Simulation summary

Pd6Cu3Sn (P21/m) / r²SCAN / compression modulus 165 GPa
barium dititanate (C2) / r²SCAN / compression modulus 132 GPa
TiNb3C4 (Cmmm) / r²SCAN / compression modulus 300 GPa
CdZnGe2P4 (I-4) / r²SCAN / compression modulus 79 GPa
Zr2MoIn (Fm-3m) / r²SCAN / compression modulus 134 GPa
Nb5Se4 (I4/m) / r²SCAN / compression modulus 122 GPa
LaMg6Ge2 (P4/mmm) / r²SCAN / compression modulus 52 GPa
DyCu2Al5 (Immm) / r²SCAN / compression modulus 103 GPa
Zr2Fe3Ga (P63/mmc) / r²SCAN / compression modulus 134 GPa
PtTl2 (I4/mcm) / r²SCAN / compression modulus 75 GPa
ordered TiGe0.125Si0.875 (P-1) / r²SCAN / compression modulus 152 GPa
TaNbTe4 (P1) / r²SCAN+rVV10 / compression modulus 41 GPa
A15 Mo3Al (Pm-3n) / r²SCAN / compression modulus 236 GPa
La3Ni4P4 (Immm) / r²SCAN / compression modulus 120 GPa
calcium hydride iodide (P4/nmm) / r²SCAN+rVV10 / compression modulus 25 GPa
Ti8N5 (P-4m2) / r²SCAN / compression modulus 220 GPa
RbScO2 (P63/mmc) / r²SCAN / compression modulus 106 GPa
zircon-type scandium phosphate / r²SCAN / compression modulus 171 GPa
Rh7Ir2 (P-31m) / r²SCAN / compression modulus 305 GPa
Y2Mo3Si4 (P21/c) / r²SCAN / compression modulus 164 GPa
CaIn2P2 (P63/mmc) / r²SCAN+rVV10 / compression modulus 62 GPa
ZnIn2SnO6 (Ibca) / r²SCAN / compression modulus 166 GPa